Computed values

Calculations on the reaction Si(CF3)2(g) + e⁻ → Si(CF3)(g) + CF3⁻(g) with PBE0-D3(BJ)//ωB97X-D3(BJ) (remark: not checked against measurements) yield a thermochemical threshold energy at 0 K of 1.27 eV.